Simulation summary

Task: estimate the r2SCAN ΔSCF on r2SCAN+rVV10 geometries result for a surface O atom (bonded to 2 Si; 1.5 Å below the surface's top heavy atom; one of 4 alike) of α-cristobalite SiO2(101) with 4.9 Si-H per nm² (remark: its lab check passed, but had no case like this).
Answer: E_B(O 1s) (E_vac = 0, calibrated to one experimental line) 537.73 eV